Computed values

* α-quartz SiO2(0001), fully dehydroxylated, Si–O–Si bridged, etch step (*O)3SiF + HF(g) → (*O)2SiF2 + *OH (HF breaking the Si-O back bond; once the site has reacted with 1 HF), 1.44 nm² supercell: transition-state theory on rev-vdW-DF2//r2SCAN+rVV10 (remark: r2SCAN+rVV10 missed its lab check on barriers) log10 of the rate of crossing the barrier in s⁻¹ (from the gas at 1 Torr, per free site, 25 °C) -10.9, log10 of the rate of crossing the barrier in s⁻¹ (from the gas at 1 Torr, per free site, 250 °C) -5.2, log10 of the rate of crossing the barrier in s⁻¹ (from the gas at 1 Torr, per free site, 600 °C) -2.1, log10 of the rate constant of crossing the barrier in s⁻¹ (from the adsorbed state, 25 °C) -5.7, log10 of the rate constant of crossing the barrier in s⁻¹ (from the adsorbed state, 250 °C) 1.7, log10 of the rate constant of crossing the barrier in s⁻¹ (from the adsorbed state, 600 °C) 5.6
* (2×1) Si(100) with one bromine atom chemisorbed on each atom of the surface dimers, etch step (*Si)2(*SiBr)SiBr + NH3(g) → (*Si)2(*SiBr)Si(NH2) + HBr(g) (NH3 replacing Br), 1.18 nm² supercell: transition-state theory on HSE06-D3(BJ)//r2SCAN+rVV10 with a ωB97M-V cluster correction (remark: r2SCAN+rVV10 missed its lab check on barriers) log10 of the rate of crossing the barrier in s⁻¹ (from the gas at 1 Torr, per free site, 25 °C) -4.7, log10 of the rate of crossing the barrier in s⁻¹ (from the gas at 1 Torr, per free site, 250 °C) -1.7, log10 of the rate of crossing the barrier in s⁻¹ (from the gas at 1 Torr, per free site, 600 °C) 0.1, log10 of the rate constant of crossing the barrier in s⁻¹ (from the adsorbed state, 25 °C) 1.3, log10 of the rate constant of crossing the barrier in s⁻¹ (from the adsorbed state, 250 °C) 5.1
* Ge(111), with one H on each top Ge atom, etch step Br2(g) → Br (on a further Ge) + Br (on the site's own Ge), with the surface's Ge-Ge and Ge-Ge (the named bond) parted, and Ge-H formed (the first reaction of Br2 near the Ge-Ge back bond of (*Ge)3GeH), 1.25 nm² cell: transition-state theory on RPBE//r2SCAN+rVV10 (remark: r2SCAN+rVV10 missed its lab check on barriers; a lower path may exist; another bond may react more easily) log10 of the rate of crossing the barrier in s⁻¹ (from the gas at 1 Torr, per free site, 25 °C) -10.6, log10 of the rate of crossing the barrier in s⁻¹ (from the gas at 1 Torr, per free site, 250 °C) -4.7, log10 of the rate of crossing the barrier in s⁻¹ (from the gas at 1 Torr, per free site, 600 °C) -1.4
* dimerized Si0.5Ge0.5(100) with OH at the Si end and H at the Ge end of each dimer, on alternating sides of the row, etch step (*GeH)(*Si)2Si(OH) + HBr(g) → (*GeH)(*Si)2SiBr + H2O(g) (HBr replacing OH), silicon atom with starting bonds of 1.66 Å to oxygen, 2.35 and 2.36 Å to silicon and 2.47 Å to germanium, losing the 1.66 Å bond, 1.22 nm² simulation cell: transition-state theory on HSE06-D3(BJ)//r2SCAN+rVV10 with a CCSD(T) cluster correction (remark: r2SCAN+rVV10 missed its lab check on barriers; one random arrangement of the alloy) log10 of the rate of crossing the barrier in s⁻¹ (from the gas at 1 Torr, per free site, 25 °C) -6.1, log10 of the rate of crossing the barrier in s⁻¹ (from the gas at 1 Torr, per free site, 250 °C) -2.5, log10 of the rate of crossing the barrier in s⁻¹ (from the gas at 1 Torr, per free site, 600 °C) -0.5, log10 of the rate constant of crossing the barrier in s⁻¹ (from the adsorbed state, 25 °C) -1.8, log10 of the rate constant of crossing the barrier in s⁻¹ (from the adsorbed state, 250 °C) 4.4, log10 of the rate constant of crossing the barrier in s⁻¹ (from the adsorbed state, 600 °C) 7.6
* Si3N4 (amorphous, surface F: 4.3 nm⁻², surface NH: 4.3 nm⁻²), etch step H(g) → H (on the site's neighbour N), with none of the surface's bonds parted (the first reaction of H• near the Si-N back bond (to *NH) of (*N)2(*NH)SiF), near the site: one N that starts bonded to H at 1.01, Si at 1.69 and Si at 1.71 Å, 1.16 nm² cell: transition-state theory on HSE06-D3(BJ)//r2SCAN+rVV10 with a ωB97M-V cluster correction (remark: r2SCAN+rVV10 missed its lab check on barriers; another bond may react more easily; its edge-sharing tetrahedra may be unusually reactive; one patch of a glass that a learned potential made; one site of one small amorphous model; semilocal DFT tends to lower or remove radicals' barriers; the surface is metastable, as it has a lower form) log10 of the rate of crossing the barrier in s⁻¹ (from the gas at 1 Torr, per free site, 25 °C) -12.6, log10 of the rate of crossing the barrier in s⁻¹ (from the gas at 1 Torr, per free site, 250 °C) -5.1, log10 of the rate of crossing the barrier in s⁻¹ (from the gas at 1 Torr, per free site, 600 °C) -1.2